Calculated properties

r²SCAN predicts that CuMoO4-III has an electron density-of-states effective mass of 7.4 m_0, a conduction-band effective DOS at 300 K of 5e+20 cm^-3, an energy separation to the next conduction band of the same spin of 0.02 eV, a valence-band hole effective mass of 3.6 m_0, a m*_DOS,h of 5.9 m_0 and a N_v at 300 K of 3.6e+20 cm^-3. r2SCAN+rVV10 predicts that C2H10MgN8O4 (#14) has an electron density-of-states effective mass of 10 m_0, a conduction-band effective DOS at 300 K of 8.1e+20 cm^-3, an E_CB2 − E_CB1 of 0.00 eV, a valence-band hole effective mass of 6.6 m_0, a m*_DOS,h of 12 m_0 and a N_v at 300 K of 1.1e+21 cm^-3. r2SCAN+U gives KMnO8W2 (#12) an electron density-of-states effective mass of 21 m_0, a conduction-band effective DOS at 300 K of 2.5e+21 cm^-3, an energy separation to the next conduction band of the same spin of 1.66 eV, a valence-band hole effective mass of 7.0 m_0, a m*_DOS,h of 10 m_0 and a N_v at 300 K of 8.2e+20 cm^-3. r²SCAN gives Ag2CaO4 (#57) an electron density-of-states effective mass of 2.0 m_0, a conduction-band effective DOS at 300 K of 6.9e+19 cm^-3, an E_CB2 − E_CB1 of 0.29 eV, a valence-band hole effective mass of 3.9 m_0, a m*_DOS,h of 4.2 m_0 and a N_v at 300 K of 2.2e+20 cm^-3. r2SCAN+rVV10 gives ordered SrTe0.5Se0.5 (#160) an electron density-of-states effective mass of 1.3 m_0, a conduction-band effective DOS at 300 K of 3.7e+19 cm^-3, an E_CB2 − E_CB1 of 1.56 eV, a valence-band hole effective mass of 1.1 m_0, a m*_DOS,h of 1.8 m_0 and a N_v at 300 K of 6.1e+19 cm^-3. r2SCAN+rVV10 gives C3H9BF3P (#11) an electron density-of-states effective mass of 1.9 m_0, a conduction-band effective DOS at 300 K of 6.7e+19 cm^-3, an E_CB2 − E_CB1 of 0.11 eV, a valence-band hole effective mass of 2.3 m_0, a m*_DOS,h of 6.3 m_0 and a N_v at 300 K of 4e+20 cm^-3. r²SCAN gives F7SrTa (#11) an electron density-of-states effective mass of 19 m_0, a conduction-band effective DOS at 300 K of 2.1e+21 cm^-3, an E_CB2 − E_CB1 of 0.00 eV, a valence-band hole effective mass of 5.8 m_0, a m*_DOS,h of 5.7 m_0 and a N_v at 300 K of 3.4e+20 cm^-3. r2SCAN+rVV10 gives C5H2AgN5 (#33) an electron density-of-states effective mass of 10 m_0, a conduction-band effective DOS at 300 K of 8.3e+20 cm^-3, an E_CB2 − E_CB1 of 0.00 eV, a valence-band hole effective mass of 6.1 m_0, a m*_DOS,h of 8.0 m_0 and a N_v at 300 K of 5.6e+20 cm^-3. r2SCAN+rVV10 predicts that K2LaTe4U (#10) has an electron density-of-states effective mass of 0.48 m_0, a conduction-band effective DOS at 300 K of 8.3e+18 cm^-3, an energy separation to the next conduction band of the same spin of 0.01 eV, an energy of the opposite-spin conduction band minimum above the CBM of 0.22 eV, a valence-band hole effective mass of 4.4 m_0 and a m*_DOS,h of 3.3 m_0. r2SCAN+rVV10 predicts that BiNa2Se4Tl (#10) has an electron density-of-states effective mass of 0.41 m_0, a conduction-band effective DOS at 300 K of 6.5e+18 cm^-3, an E_CB2 − E_CB1 of 2.02 eV, a valence-band hole effective mass of 0.85 m_0, a m*_DOS,h of 2.4 m_0 and a N_v at 300 K of 9.1e+19 cm^-3. r2SCAN+rVV10 predicts that Bi4PbTe7 (#164) has an electron density-of-states effective mass of 0.29 m_0, a conduction-band effective DOS at 300 K of 3.9e+18 cm^-3, an E_CB2 − E_CB1 of 0.18 eV, a valence-band hole effective mass of 0.28 m_0, a m*_DOS,h of 0.29 m_0 and a N_v at 300 K of 4e+18 cm^-3. r²SCAN predicts that AgCuSe3Zr (#63) has an electron density-of-states effective mass of 0.70 m_0, a conduction-band effective DOS at 300 K of 1.5e+19 cm^-3, an E_CB2 − E_CB1 of 0.00 eV, a valence-band hole effective mass of 0.50 m_0, a m*_DOS,h of 1.4 m_0 and a N_v at 300 K of 4.1e+19 cm^-3.